First-principles data

| Formula | Symmetry | Functional | Maximum longitudinal piezoelectric stress coefficient [C/m²] | Maximum d33 over all directions [pC/N] | Largest shear piezoelectric modulus d [pC/N] | Hydrostatic charge coefficient dh (absolute value) [pC/N] | Effective g33 along the optimum direction [mV m/N] | Largest squared electromechanical coupling coefficient for thickness vibration [%] |
|---|---|---|---|---|---|---|---|---|
| MgAgAs-type ErNiSb | - | r2SCAN | 0.38 | 3.3 | 5.7 | 0.0 | 18.7 | 0.5 |
| Cu2MgSiSeS3 | Cm | r2SCAN | 0.31 | 3.7 | 6.8 | 0.8 | 48.0 | 0.9 |